Ti2NbCo4Ge4 in Immm, +0.75% biaxial strain in the (010) plane / r2SCAN / density of states within about 0.4 eV of the Fermi level: 0.691 states/eV per atom / energy relative to the unstrained cell: 1.642 meV/atom / mean in-plane stress, positive in tension: 2.561 GPa
Gd3O in P6322 / r2SCAN / transverse speed of sound in a polycrystal: 1.985 km/s / elastic Debye temperature: 228.2 K